HSE06 run on orthorhombic Ce₄Cu₃PtIn₂ in Amm2 (remark: doubtful: it includes the strain energy of another functional's geometry) finished: alloy formation enthalpy from the P4/mbm parent compounds Ce₂Pt₂In and Ce₂Cu₂In = -18.30 meV atom⁻¹